crystal	space group	method	result
NpHAt₂	R3m	r2SCAN+rVV10	electron mass (in the ab plane) 5.9 m_e; electron mass (along c) 2.0 m_e
barium neodymium iron oxide BaNdFe₂O₅	P4/mmm	r2SCAN+U	electron mass (in the ab plane) 8.3 m_e; electron mass (along c) 6.7 m_e
radium iron selenide RaFe₂Se₄	I4/m	r2SCAN+rVV10	electron mass (in the ab plane) 2.2 m_e; electron mass (along c) 3.0 m_e
C11H13Cl2N3O8	P21	r2SCAN+rVV10	electron mass (along a) 6.7 m_e; electron mass (along b) 28 m_e
KAl₃Ge₂O₉	P6₃/mmc	r2SCAN	electron mass (in the ab plane) 0.49 m_e; electron mass (along c) 0.45 m_e
NaFe(SeO3)2	Pnma	r2SCAN+U	electron mass (along b) 3.1 m_e; electron mass (along c) 16 m_e
Sr2UZrO6	P21/c	r2SCAN+U	electron mass (along b) 1.6 m_e; electron mass (at 15° from the normal to the bc plane) 2.3 m_e; electron mass (at 15° from c) 4.1 m_e
Li4CuTeO6	C2	r2SCAN	electron mass (along b) 7.8 m_e; electron mass (at 4° from a) 20 m_e
CdGeO3 ilmenite	R-3	r2SCAN	electron mass (in the ab plane) 0.24 m_e; electron mass (along c) 0.22 m_e
schmitterite (uranyl tellurite)	-	r2SCAN+rVV10	electron mass (along c) 4.2 m_e; electron mass (along b) 18 m_e
copper aluminum selenide CuAl₅Se₈	C2	r2SCAN	electron mass (along c) 0.17 m_e; electron mass (along b) 0.40 m_e; electron mass (along a) 0.41 m_e
RbAuI2Br2	P21/c	r2SCAN+rVV10	electron mass (at 13° from the normal to the ab plane) 1.5 m_e; electron mass (at 13° from a) 3.1 m_e; electron mass (along b) 5.5 m_e
C12H12N4O2S	P-1	r2SCAN+rVV10	electron mass (at 10° from [111]) 1.7 m_e; electron mass (at 14° from [10−1]) 4.5 m_e; electron mass (at 28° from [1−10]) 12 m_e
cesium gadolinium silver telluride CsGd₂Ag₃Te₅	Cmcm	r2SCAN+rVV10	electron mass (along a) 0.37 m_e; electron mass (along b) 12 m_e; electron mass (along c) 13 m_e
rubidium sodium neptunium sulfide Rb₂NaNpS₄	P2/m	r2SCAN+rVV10	electron mass (along b) 3.8 m_e; electron mass (at 2° from c) 21 m_e
silver lead uranium sulfide AgPb₂US₅	Cmc2₁	r2SCAN+rVV10	electron mass (along c) 6.3 m_e; electron mass (along a) 12 m_e; electron mass (along b) 36 m_e